rVV10 gives Tl2ICl (space group Amm2) a hole effective mass (harmonic mean over directions) of 0.357 m₀, a Hill-averaged shear modulus GH of 6.22 GPa, an isotropic Young's modulus in the Voigt–Reuss–Hill (VRH) scheme of 16.78 GPa and a Poisson's ratio (Hill) of 0.348. r2SCAN meta-GGA gives Cs2Sn2Br2Cl3I (space group Amm2) a hole effective mass (harmonic mean over directions) of 0.168 m₀. rVV10 predicts that In2Al4Se3S3 (space group Cm) has a hole effective mass (harmonic mean over directions) of 0.834 m₀, a Hill-averaged shear modulus GH of 14.15 GPa, an isotropic Young's modulus in the Voigt–Reuss–Hill (VRH) scheme of 36.22 GPa, a highest Gamma-point phonon wavenumber of the calculated cell of 441.9 cm^-1, a mixing energy relative to InAl2S3 and InAl2Se3 in the C2/m structure of -6.396 meV/atom and a Poisson's ratio (Hill) of 0.280. r2SCAN+D3(BJ)-ATM predicts that RbCsAg2Au2P2 (space group C2) has a hole effective mass (harmonic mean over directions) of 0.306 m₀ and a highest Gamma-point phonon wavenumber of the calculated cell of 432.6 cm^-1. r2SCAN meta-GGA predicts that SrCa2PbSe4 (space group P2/m) has a hole effective mass (harmonic mean over directions) of 0.738 m₀ and a highest Gamma-point phonon wavenumber of the calculated cell of 213.0 cm^-1. DFT-LDA predicts that Sr2AlNbO6 (strontium aluminum niobate) (space group I4/m) (remark: doubtful) has a hole effective mass (harmonic mean over directions) of 1.240 m₀. r2SCAN meta-GGA gives GdTeF (space group P4/nmm) a hole effective mass (harmonic mean over directions) of 0.365 m₀, a Hill-averaged shear modulus GH of 37.68 GPa, an isotropic Young's modulus in the Voigt–Reuss–Hill (VRH) scheme of 96.40 GPa, a C11 of 128.0 GPa, a C12 of 61.98 GPa and a C13 of 56.78 GPa. r2SCAN meta-GGA gives Cd4HgSe5 (space group R3m) a hole effective mass (harmonic mean over directions) of 0.166 m₀. mBEEF predicts that CaLa2ZrO6 (space group R3) (remark: doubtful) has a hole effective mass (harmonic mean over directions) of 2.368 m₀. EV93 predicts that Sr2HfZr2O8 (space group C2/m) has a hole effective mass (harmonic mean over directions) of 2.460 m₀. vdW-DF2 predicts that CuNO3 (copper(I) nitrate) (space group R-3c) has a hole effective mass (harmonic mean over directions) of 2.369 m₀, a Hill-averaged shear modulus GH of 17.66 GPa, an isotropic Young's modulus in the Voigt–Reuss–Hill (VRH) scheme of 48.34 GPa, a C11 of 101.4 GPa and a C12 of 60.63 GPa. r2SCAN meta-GGA predicts that La6N2O2Se3S (space group Cm) (remark: doubtful) has a hole effective mass (harmonic mean over directions) of 1.535 m₀. WC gives KNbS2 (space group P-6m2) a hole effective mass (harmonic mean over directions) of 0.513 m₀. PBEsol+U gives Mg4ZnSe5 (space group I-4m2) a hole effective mass (harmonic mean over directions) of 0.486 m₀. DFT (PBEsol) gives K2AcLaTe4 (space group P2/m) a hole effective mass (harmonic mean over directions) of 0.454 m₀, a Hill-averaged shear modulus GH of 14.88 GPa, an isotropic Young's modulus in the Voigt–Reuss–Hill (VRH) scheme of 37.41 GPa, a Poisson's ratio (Hill) of 0.257 and a longitudinal wave velocity of the polycrystalline aggregate of 2.987 km s⁻¹. HSE06 hybrid DFT gives TlIn4I4Br (space group Immm) (remark: doubtful) a hole effective mass (harmonic mean over directions) of 0.306 m₀. TM predicts that Sr2PbS4 (space group P21/m) has a hole effective mass (harmonic mean over directions) of 0.494 m₀. PBEsol+U predicts that BaMnWO6 (space group P312) (remark: doubtful) has a hole effective mass (harmonic mean over directions) of 1.104 m₀. DFT (PBEsol) predicts that Hg2Mg2S3Se (space group Pmm2) has a hole effective mass (harmonic mean over directions) of 0.312 m₀, a Hill-averaged shear modulus GH of 15.89 GPa, an isotropic Young's modulus in the Voigt–Reuss–Hill (VRH) scheme of 43.52 GPa, a Poisson's ratio (Hill) of 0.370 and a longitudinal wave velocity of the polycrystalline aggregate of 3.828 km s⁻¹. MS1 predicts that InB3N4 (space group Cm) (remark: doubtful) has a hole effective mass (harmonic mean over directions) of 0.702 m₀. WC gives Sc4Se4TeS (space group C2/m) a hole effective mass (harmonic mean over directions) of 0.286 m₀. DFT (PBEsol) gives ScInN2 (space group P4mm) a hole effective mass (harmonic mean over directions) of 0.662 m₀, a Hill-averaged shear modulus GH of 121.7 GPa, an isotropic Young's modulus in the Voigt–Reuss–Hill (VRH) scheme of 302.0 GPa, a C11 of 377.5 GPa and a C12 of 80.44 GPa. r2SCAN meta-GGA gives K4PdPtS4 (space group Cm) (remark: doubtful) a hole effective mass (harmonic mean over directions) of 1.428 m₀. DFT (PBEsol) gives Cs4BaSr3As2Sb2 (space group Fmm2) (remark: doubtful) a hole effective mass (harmonic mean over directions) of 1.205 m₀. r2SCAN-L gives AuRhS2 (space group R-3m) a hole effective mass (harmonic mean over directions) of 0.941 m₀. DFT (PBEsol) predicts that Au2CdSiS4 (space group Pmn21) (remark: doubtful) has a hole effective mass (harmonic mean over directions) of 0.660 m₀. GLLB-SC gives GaAlN2 (space group P3m1) (at p = 6 GPa) a hole effective mass (harmonic mean over directions) of 0.773 m₀. DFT (PBEsol) gives Rb2K2Na4Se3S (space group I4mm) (remark: doubtful) a hole effective mass (harmonic mean over directions) of 1.255 m₀. DFT (PBEsol) gives Li2BaGeO4 (space group I-42m) (remark: doubtful) a hole effective mass (harmonic mean over directions) of 1.163 m₀. HSE06 hybrid DFT gives Sr2RuTlO6 (space group Fm-3m) (remark: not the ground state) a hole effective mass (harmonic mean over directions) of 1.833 m₀ and a largest atomic spin magnetic moment of 1.856 μ_B. DFT (PBEsol) gives Sr2CP2BrI (space group Cm) a hole effective mass (harmonic mean over directions) of 0.556 m₀, a Hill-averaged shear modulus GH of 5.14 GPa, an isotropic Young's modulus in the Voigt–Reuss–Hill (VRH) scheme of 14.43 GPa, a Poisson's ratio (Hill) of 0.403 and a longitudinal wave velocity of the polycrystalline aggregate of 2.984 km s⁻¹. AM05 predicts that Lu2TeH4 (space group R-3m) has a hole effective mass (harmonic mean over directions) of 0.081 m₀.